Computed values

| crystal | space group | theory | remark | result |
|---|---|---|---|---|
| TeO3 | P42/mnm | an estimate of the branch point (r²SCAN+rVV10) | - | branch-point energy relative to the valence band maximum 2.50 eV |
| Pt(100) (Fm-3m) deposited on CaZrO<sub>3</sub>(010) (Pnma) | - | r²SCAN+rVV10 with HSE06 band edges | this method failed a lab check: a barrier's change between two metals on one substrate | n-type Schottky barrier 3.10 eV; p-type Schottky barrier 2.53 eV |
| orthorhombic LuB<sub>3</sub> | Cmmm | r²SCAN | - | average volume per atom 10 Å3/atom |
| Pm-3m ScAl3(100) on Pbam PbZrO3(001) | - | r²SCAN+rVV10 with HSE06 band edges | this method failed a lab check: a barrier's change between two metals on one substrate | n-type Schottky barrier 0.747 eV; p-type Schottky barrier 2.79 eV |
| Pm-3m HoTl(111) on Fddd TiSi2(001) | - | r²SCAN+rVV10 | - | separation work 2.41 J/m²; shortest interatomic distance across the interface 2.64 Å; CPD -0.543 eV |
| Cu(111) (Fm-3m)/ZrTe<sub>2</sub>(0001) (P-3m1) junction | - | r²SCAN+rVV10 | - | separation work 1.17 J/m²; shortest interatomic distance across the interface 2.51 Å; CPD -0.266 eV |
| BAs(110) (F-43m)/ZnGa<sub>2</sub>O<sub>4</sub>(110) (Fd-3m) junction | - | r²SCAN+rVV10 | - | separation work 1.88 J/m²; shortest interatomic distance across the interface 1.41 Å; potential step due to the interface dipole 0.169 eV |
| AlB<sub>2</sub>(10-11) (P6/mmm)/SnF<sub>4</sub>(001) (I4/mmm) junction | - | r²SCAN+rVV10 | - | shortest interatomic distance across the interface 1.69 Å; potential step due to the interface dipole -2.43 eV |